crystal; case; method; remark; segregation energy from a substitutional site in bulk Ru (negative if bound) [eV]
Ta atom at the [12̄10]-axis symmetric tilt grain boundary on the (202̄1) plane of hcp Ru; substituting on the most compressed Ru site, one solute atom per 0.72 nm²; DFT-r2SCAN; this method missed its lab check; 0.12